| Compound | Space group | Case | Theory | Remark | Result |
|---|---|---|---|---|---|
| clean Si(111)-(2×2) adatom reconstruction | - | reaction P(SiH3)3(g) → P(SiH3)2* + SiH3* (dissociative adsorption; P(SiH3)2 goes to the Si adatom and SiH3 to the Si rest atom) at an adatom and the nearest rest atom (bare Si and bare Si), 1.54 nm² surface cell | HSE06-D3(BJ)//r2SCAN+rVV10 | r2SCAN+rVV10 missed its lab check on barriers; a spin crossing wasn't calculated | apparent activation energy (TS relative to the separated reactants) -1.31 eV; reverse barrier 1.53 eV |
| amorphous phase of MgSiO₃ | - | reaction Mg-O + NH3 → Mg-NH2 + H-O of one molecule with one Mg-O bond, single typical site, bond length 2.09 Å, first shell of target Mg: 5 O, of leaving O: 1 Si and 3 Mg, angles to the bond at O: 91°, 95°, 104° | r2SCAN on r2SCAN+rVV10 geometries | the same calculation in r2SCAN+rVV10 missed its lab check on reaction energies; a learned potential made the glass; other bonds change too; the search is unsure in glasses with a metal | overall reaction energy from the free gas molecule and guest-free glass to the product (negative if downhill) 2.47 eV |
| wurtzite zinc monoxide | - | defect pair of a substitutional N impurity at the O site and a vacant Zn site, spin magnetic moments of 1 and 2 μB in charge states 0 and -1, respectively, metastable in charge state 0 | HISS | one charge is never the lowest (negative U); may be a broken-symmetry spin state; such values missed their lab check | lattice relaxation energy in charge state 0, starting from the relaxed structure of charge state -1 0.92 eV; S (q = 0, from the q = -1 geometry) 29; effective phonon energy ħΩ in charge state 0, along the 0/-1 configuration coordinate 27 meV; lattice relaxation energy in charge state -1, starting from the relaxed structure of charge state 0 1.08 eV; S (q = -1, from the q = 0 geometry) 29; effective phonon energy ħΩ in charge state -1, along the 0/-1 configuration coordinate 33 meV |
| pristine TiN (100) facet | - | Cl atom (bonded to Si, and to Ti of the surface; one of 2 alike) of intact adsorbed SiMe2Cl2, adsorption density 0.86 nm⁻² | RPBE ΔSCF on r2SCAN+rVV10 geometries | not checked against measurements; partly dissociated, with a bond stretched by over 18%; at best metastable, as a reacted form is lower | core-level Cl 2p3/2 binding-energy shift (relative to Cl bonded to Si in gaseous SiMe2Cl2, after adding the adsorbate-free surface's work function) -3.86 eV |
| Pca2₁ HfO₂ with Sr on 6.25% and Mo on 6.25% of the cation sites | - | fully relaxed, one Hf₂₈Sr₂Mo₂O₆₄ SQS, uniform shift-across (SA) switching path through Pbcm, O passing through the cation planes | r2SCAN+rVV10 | - | saddle-point volume per cation site 32.94 Å^3; calculated E_gap (at the transition state) 2.11 eV |
| β-Si₃N₄(0001) with mixed NH₂ (6.0 per nm²) and NH (6.0 per nm²) termination | - | reaction N-H* + HfI4 → N-HfI3* + HI (first ligand exchange), 1.50 nm² surface cell | HSE06-D3(BJ)//r2SCAN+rVV10 | r2SCAN+rVV10 missed its lab check on barriers; a lower path may exist; the path ends above the lowest product, and the step's own rise may be far lower | max(Ej − Ei) over all states i and later states j of the reaction path, including the desorbed state 1.20 eV |
| hexagonal boron nitride | - | defect pair of a substitutional Mg impurity at the B site and antisite N on the B sublattice, at the measured lattice, charge -1, atom: Mg with 4 N at 1.89 to 2.24 Å, part of the defect | PBEsol ΔSCF on r2SCAN geometries | such values missed their lab check, which had only other elements; the frozen core may make Mg's shifts 10 to 20% too large | Mg 2p core-level shift with respect to Mg_B in the -1 charge state 0.28 eV |
| aqueous cleavage of the Ge-O bond of Ge(GeH3)3-OH (a cluster model of germanium) by F⁻ | - | microsolvated by 3 extra waters, 1 mol/L etchant, associative route | PBE0-D3(BJ)/SMD//B3LYP-D4 | this method missed its lab check; in ωB97M-V/SMD it lies below a neighboring minimum, so is no barrier from that side | ΔG_TS2 (Ge-O breaking + H transfer, T = 25 °C, relative to the free reactants) 75.3 kJ mol⁻¹ |
| monoclinic ZrO2 | P21/c | Ge on Zr's site next to Si on Zr's site, charge -1, spin 1/2, about C1 symmetry, nucleus: O with 1 Ge at 1.85 Å and 2 Zr at 2.07 to 2.17 Å, 1.85 Å from the atom with the most spin | r2SCAN on HSE06 geometries | this charge is never the stable one | eQV_zz/h at the ¹⁷O nucleus -3.60 MHz; ∫(ρ↑ − ρ↓) dV over the atom's Voronoi cell 0.085 electrons |
| additional F atom in a-Hf₄₁Si₁₁N₄₈ | - | ensemble average over cells, no zero-point contribution | PBEsol on rescaled r2SCAN geometries | not checked against measurements; a most stable site has a host atom moved to another place, and a lower one may have been missed; for H in metallic glasses such barriers are mostly above the measured ones; a learned potential made the glass | Ea for diffusion 2.50 eV |
| amorphous Al₂O₃ on an amorphous InGaZnO₄ substrate | - | O vacancy with added N (charge +4; spin moment 1 μB; 3.4 Å into the amorphous InGaZnO4 from the interface; nearest its centre are N at 0.0 Å, O at 1.3 Å and O at 1.3 Å) in a stack | PBEsol on HSE06 geometries | atoms' shifts narrowly missed their lab check; one small model of the interface; includes a wider rearrangement of the stack; an unsure alignment; atoms move off their sites; the defect has rebonded away from its first site | initial-state ΔBE(In 3d) due to the defect (single atom, lower ΔBE of 2 site types 3.1 Å from defect center) 0.92 eV; initial-state In 3d BE shift due to the defect for the atom with the higher of 2 distinct values 3.1 Å from its center 1.05 eV; defect-induced initial-state ΔEB(In 3d) for one atom at a distance of 3.2 Å from the defect center 0.61 eV; defect-induced initial-state ΔEB(O 1s) for one atom at a distance of 3.2 Å from the defect center 0.38 eV; defect-induced initial-state ΔEB(O 1s) for one atom at a distance of 3.3 Å from the defect center 0.10 eV; defect-induced initial-state ΔEB(Zn 2p) for one atom at a distance of 3.5 Å from the defect center 0.30 eV |
| monoclinic hafnium(IV) oxide | No. 14 | substitutional Ag impurity at the Hf site, charge +2, spin 1/2, about C1 symmetry, nucleus: Ag with 6 O at 1.95 to 2.10 Å, part of the defect, 2.84 Å from the atom with the most spin | PBEsol on HSE06 geometries | transition-metal guests' couplings missed their lab check | isotropic ¹⁰⁷Ag hf constant 1.89 MHz; b(¹⁰⁷Ag) (A∥ = a + 2b) 0.22 MHz |
| aqueous-phase ligand exchange [Ru(C₂O₄)(H₂O)₄] + C₂O₄²⁻ → [Ru(C₂O₄)₂(H₂O)₂]²⁻ + 2 H₂O | - | ligand, in any protonation state: oxalate | ωB97M-V/C-PCM//B3LYP-D4 with no outer waters | the same calculation in ωB97M-V/SMD missed its lab check | lg K for complex formation at 25 °C 14.8 |
| amorphous In-Ga-Zn-O (In:Ga:Zn = 2:3:1) | - | H atom (neighbours Ga at 1.54 Å (which has 3 O); nearest O at 2.64 and 2.77 Å) at an O vacancy with one H 2.3 Å away (charge 0; as H on metal; the missing O was bonded to 2 Ga and 1 Zn; the metals nearest to the vacant site are Ga at 1.6 Å, Zn at 2.6 Å, Ga at 2.9 Å, Zn at 3.4 Å and Ga at 3.4 Å) | HSE06 on r2SCAN geometries | not checked against measurements; a learned potential made the glass; this form is never the stable one in HSE06 | ¹H isotropic hyperfine parameter a 29.1 MHz; principal value of A(¹H) with the smallest magnitude 25.2 MHz; principal value of A(¹H) with the second-largest magnitude 26.3 MHz; principal value of A(¹H) with the largest magnitude 35.9 MHz |
| CF₂CCHC(CF₂)O* on Al/Cu-terminated θ-CuAl₂(101) | - | - | optB88-vdW//rev-vdW-DF2 | the same calculation in rev-vdW-DF2 missed its lab check | E_form using H₂O, CH₄, HF and H₂ gases as references 7.98 eV |
| wurtzite gallium mononitride | - | defect pair of a substitutional Ca impurity at the Ga site and a substitutional Mn impurity at the Ga site, total spin moment of 4 μB in the -1 charge state and 5 μB in the -2 charge state | HISS | the pair isn't bound at some charges; such values missed their lab check | lattice relaxation energy in charge state -1, starting from the relaxed structure of charge state -2 0.76 eV; S (q = -1, from the q = -2 geometry) 13; effective phonon energy ħΩ in charge state -1, along the -1/-2 configuration coordinate 53 meV; lattice relaxation energy in charge state -2, starting from the relaxed structure of charge state -1 0.85 eV; S (q = -2, from the q = -1 geometry) 16; effective phonon energy ħΩ in charge state -2, along the -1/-2 configuration coordinate 50 meV |
| Ni/Pt(100), single adatom at a close-packed step | - | - | transition-state theory on RPBE with r2SCAN+rVV10's prefactor | the same calculation in r2SCAN+rVV10 missed its lab check on barriers; the prefactor is assumed, and may be tenfold off | per-path rate constant for interlayer exchange down the step at 25 °C 0.064 s⁻¹; per-path rate constant for interlayer exchange down the step at 100 °C 38 s⁻¹; per-path rate constant for interlayer exchange down the step at 250 °C 55000 s⁻¹; per-path rate constant for interlayer exchange down the step at 400 °C 3.1e+06 s⁻¹ |
| tantalum heminitride | No. 162 | substitutional Cr impurity at the Ta site | RPBE on r2SCAN geometries | - | μ(Cr) 1.98 μ_B |
| aqueous cleavage of the Ge-Ge bond of GeH2-Ge on an edge of a ten-atom cage cut from germanium and capped with H, as on a (100) face (a cluster model of germanium) by OH⁻ | - | microsolvated by 3 additional H2O, c(etchant) = 1 mol/L, direct path without an adduct | ωB97M-V/SMD//B3LYP-D4 | this method missed its lab check | electronic energy ΔE of the prereaction complex referenced to the free reactants -31.0 kJ mol⁻¹; electronic energy of the first transition state relative to the separated reactants (Ge-O forms, Ge-Ge breaks and H transfer) 16.7 kJ/mol; electronic energy of the post-cleavage intermediate (new group on the central atom) minus the sum of the electronic energies of the isolated reactants 2.4 kJ mol⁻¹; electronic energy of the second saddle point (H transfer) relative to the separated-reactant asymptote 59.9 kJ mol⁻¹; electronic energy of the post-reaction complex with respect to the separated reactants 2.6 kJ mol⁻¹ |
| hydroxylated bixbyite In₂O₃(111) (3.4 bridging OH nm⁻²) | - | reaction O-H* + O-InMe(dmp)* → (O)2In(dmp)* + CH4 (later ligand exchange; following O-H* + InMe2(dmp) → O-InMe(dmp)* + CH4; the grafted In is bonded to one O and one OH of the surface; dmp = 3-dimethylaminopropyl), 1.78 nm² surface cell | rev-vdW-DF2//r2SCAN+rVV10 | r2SCAN+rVV10 missed its lab check on barriers; a lower path may exist; may be largely strain | Ea 1.51 eV; barrier for the back reaction out of an intermediate 0.82 eV |
| conversion of [Zr(OH)₂(H₂O)₆]²⁺ to [Zr(C₆H₅O₃)(OH)(H₂O)₄]²⁺ in water with uptake of one C₆H₆O₃ and loss of 3 H₂O | - | ligand, in any protonation state: maltolate | PBE0-D3(BJ)/SMD//B3LYP-D4 with 12 explicit outer waters | not checked against measurements, and ωB97M-V/SMD's mean absolute error on binding constants is 2.5 log units | log Keq at 25 °C 11.5 |
| CH₃CH₂I* → CH₃CHI* + H* on Mo(110) already carrying 8.9 × 10¹⁴ Cl adatoms/cm² | - | surface cell area 1.12 nm² | RPBE//rev-vdW-DF2 | the layer rearranges into a higher form than its reference, and a lower one may exist; the clean surface's value is doubtful; it binds differently on the clean surface | difference in gas-referenced transition-state energy between the covered and clean surfaces (covered − clean) 3.09 eV |
| O interstitial at SiO₂/polar Al₀.₂₅Ga₀.₇₅N interfaces | - | 0.5 Å into the amorphous SiO2 from interface 2, the N face, (000-1), of Al0.25Ga0.75N against SiO2, bonded to 1 Ga + 1 Si at charge +2, bonded to 1 Ga + 1 Si at charge -2 | HSE06 | one site in one model; a metastable level; includes a wider rearrangement of the stack; an unsure charge correction; its depth differs with its charge; this method missed its lab check; includes rebonding | vertical trap level above EV of Al₀.₂₅Ga₀.₇₅N, charge state -1 → -2 3.82 eV; Franck-Condon relaxation energy in charge state -2 after the vertical transition from -1 2.80 eV; ΔQ between the relaxed geometries of charge states -1 and -2 14.6 amu^½ Å |
| second transition state in the aqueous cleavage of the Si-O bond of Si(OH)3-OH by water (helped by NH3) | - | 3 further explicit waters, etchant at 1 mol/L, associative path; at this point: H transfer | B3LYP-D4/C-PCM | - | length of the Si–O bond to the leaving group 1.751 Å; magnitude of the imaginary vibrational frequency 614 cm^-1 |
| atomic I on Me-amd/Rh(111) (2.5 Me-amd per nm²) | - | 1.57 nm² cell, Me-amd: N,N'-dimethylacetamidinate | optB88-vdW//rev-vdW-DF2 | the same calculation in rev-vdW-DF2 missed its lab check on clean surfaces | adsorption energy, with more negative values meaning stronger binding -3.39 eV |
| amorphous In-Ga-Zn oxide (In:Ga:Zn = 1:3:2) | - | Zn atom (bonded to 4 O at 1.90 to 2.10 Å), defect-free, quenched sample 6 | HSE06 on r2SCAN geometries | such values missed their lab check; a learned potential made the glass | C_Q(⁶⁷Zn) 25.0 MHz |
| the reaction HfCp2N* + H* → HfCpN* + CpH* on Hf/N-terminated HfN(100) | - | - | harmonic transition-state theory on RPBE//rev-vdW-DF2 | the saddle is only one stage's, and another may be higher; the barrier may be far too high, as the path may not begin at the reactant's lowest pose; DFT didn't follow the whole path | log10 of the backward rate constant in site⁻¹ s⁻¹ at 300 °C and unit coverages 1.4 |
| niobium disilicide | No. 180 | V_Nb–H complex | PBEsol on rescaled r2SCAN geometries | not checked against measurements | log10 of the vacancy concentration per host atom required to trap 50% of the H at 100 °C -7.3; log10 of the vacancy concentration per host atom required to trap 50% of the H at 400 °C -4.4; log10 of the vacancy concentration per host atom required to trap 50% of the H at 800 °C -3.1 |
| hydroxylated β-Ga₂O₃(010) at a terminal OH coverage of 5.8 nm⁻² and a bridging OH coverage of 5.8 nm⁻² | - | C atom (in CHO2; bonded to H and 2 O) of the adsorbed product of the step OH* + HCOOH → O2CH* + H2O, adsorption density 0.73 nm⁻² | r2SCAN ΔSCF on r2SCAN+rVV10 geometries | not checked against measurements; the product may have lower forms; less sure, as electrons probably drifted into a level that the hole pulls down | shift in carbon 1s binding energy from that of carbon bonded to H and 2 O in HCOOH vapour -1.85 eV; final-state component of the C 1s core-level shift (CLS) vs. C bonded to H and 2 O in gas-phase HCOOH -1.84 eV |
| wurtzite aluminium nitride | - | defect pair of a substitutional Li impurity at the Al site and a vacant N site, charge 0, spin 1/2, about Cs symmetry, nucleus: Al with 3 N at 1.84 to 1.85 Å, with the most spin, mean of 2 alike | PBEsol on HSE06 geometries | - | ²⁷Al quadrupolar coupling constant 20.4 MHz; ∫(ρ↑ − ρ↓) dV over the atom's Voronoi cell 0.226 electrons |
| interstitial O near the interface of amorphous HfO2 on amorphous In2O3 | - | 1.1 Å into the amorphous In2O3 from interface 2, bonded to 2 In + 1 O at charge +2, bonded to 1 Hf + 3 In at charge -2, Fermi level at the VBM of amorphous In2O3, against O2 molecules | r2SCAN | one site in one model; includes a wider rearrangement of the stack; the defect moves or rebonds away from this site; not converged with the cell's size; not checked against measurements | formation energy (q = 0) 0.80 eV; formation energy (q = -1) 2.17 eV |
| transition state in the aqueous cleavage of the Si-O bond of Si(CH2CH2CF3)(CH3)2-OSiH3 (a cluster model of a silylated oxide or low-k film) by HF with H3O⁺ | - | 3 further explicit waters, etchant at 1 mol/L, its parts already together, direct path with no adduct; at this point: Si-F forms, Si-O breaks and 3 H transfers | ωB97M-V/SMD//B3LYP-D4 | - | bond order (Wiberg) of the Si–O linkage to the departing fragment 0.43; q_IAO(central Si) 1.52 e; IAO charge q(O) of the leaving atom -0.85 e; bond order (Wiberg) of the nascent Si–F bond 0.20 |